crystal, symmetry, system, theory, "min. E_g^dir (G0W0+SOC, HSE06 start) [eV]", "difference between the lowest direct and fundamental band gaps (E_dir − E_g) from G₀W₀ on top of HSE06, including SOC [eV]"
Hf3AsN3, C2/m, start: HSE06, G₀W₀@HSE06 (with r²SCAN's spin-orbit coupling added), 1.79, 0.67